Computed values

At the ωB97M-V/C-PCM//B3LYP-D4 level, the aqueous cleavage of the Ge-O bond of GeH2(GeH3)-OH (a cluster model of germanium) by HF with H3O⁺ (associative reaction path, 1 M etchant as a preformed complex, 3 added explicit waters) (remark: this method missed its lab check; the change with temperature is unreliable; rough, as its top isn't a saddle) shows a lg(k/s⁻¹) per bond from Eyring theory at 80 °C and c(preassociated etchant) = 1 mol/L of 7.4. According to LC-ωPBE-D3(BJ)/SMD//B3LYP-D4, the breaking of the Si-N bond by OH⁻(aq) in SiN_x modeled as the cluster Si(OH)3-NHSiF3 (3 additional explicit H₂O, etchant at 1 mol L⁻¹, associative reaction path) (remark: this method missed its lab check; the change with temperature is unreliable; a lower path may exist; ωB97M-V's Si-N barriers are far below those from measured etch rates) has a lg(k/s⁻¹) per bond from Eyring theory at 80 °C and c(etchant) = 1 mol/L of 0.3. According to DLPNO-CCSD(T)/CBS//B3LYP-D4 plus ωB97M-V/SMD solvation, aqueous-phase scission of the silicon–nitrogen bond in Si(OH)3-N(CH3)2 (a molecular model for SiCN) by the F⁻ ion (3 additional explicit H₂O, etchant at 1 mol L⁻¹, associative reaction path) (remark: this method missed its lab check; the change with temperature is unreliable; ωB97M-V's Si-N barriers are far below those from measured etch rates) has a lg(k/s⁻¹) per bond from Eyring theory at 80 °C and c(etchant) = 1 mol/L of 3.4. At the PBE0-D3(BJ)/SMD//B3LYP-D4 level, the cleavage of the Ge–O bond by H2O2 (O–O bond retained) in water for the Ge(OH)3-OGeH3 cluster model of GeO2 (3 additional explicit H₂O, etchant at 1 mol L⁻¹, associative reaction path) (remark: this method missed its lab check; the change with temperature is unreliable) shows a lg(k/s⁻¹) per bond from Eyring theory at 80 °C and c(etchant) = 1 mol/L of 3.2. At the r²SCAN-D4/SMD//B3LYP-D4 level, the aqueous oxidation of the Si-H bond of Si(SiH3)(CH3)(OH)-H (a cluster model of silicon with carbon) by peracetic acid (3 further explicit waters, etchant at 1 mol/L, multistep oxidation) (remark: this method missed its lab check; the change with temperature is unreliable; a lower path may exist) shows a lg(k/s⁻¹) per bond from Eyring theory at 80 °C and c(etchant) = 1 mol/L of -1.8. At the ωB97M-V/C-PCM//B3LYP-D4 level, the reaction of the OH⁻ anion with Zr(OH)3–OZr(OH)3 (model compound for ZrO2) that cleaves the Zr–O linkage in water (3 extra explicit H2O, [etchant] = 1 M, hydrolysis pathway) (remark: this method missed its lab check; the change with temperature is unreliable; the metal has fewer neighbors than in many solids, so may react far more easily than its film; the metal may hold too few waters; ωB97M-V's barriers on metals are below measured ones; forms with a further bridge, which can be much lower, were left out) shows a lg(k/s⁻¹) per bond from Eyring theory at 80 °C and c(etchant) = 1 mol/L of 4.1. According to DLPNO-CCSD(T)/CBS//B3LYP-D4 plus ωB97M-V/SMD solvation, the Si–H oxidation reaction of SiHF2-H with the HO2⁻ ion in aqueous solution (3 more waters included explicitly, 1 mol dm⁻³ etchant, oxidation proceeds stepwise) (remark: this method missed its lab check; the change with temperature is unreliable) has a lg(k/s⁻¹) per bond from Eyring theory at 80 °C and c(etchant) = 1 mol/L of 0.5. At the ωB97M-V/C-PCM//B3LYP-D4 level, hydrolysis of the Sn–N bond by liquid water in the Sn(OH)3-NHSn(OH)3 cluster model of an oxidized tin nitride surface (+3 explicit H2O, pure H2O, hydrolysis) (remark: this method missed its lab check; the change with temperature is unreliable; the metal has fewer neighbors than in many solids, so may react far more easily than its film; the metal may hold too few waters; ωB97M-V's barriers on metals are below measured ones; forms with a further bridge, which can be much lower, were left out) shows a log10(k_Eyring/s⁻¹) per bond at 80 °C in pure water of 5.1 and a log10(k_Eyring/s⁻¹) per bond at 160 °C in pure water of 6.6.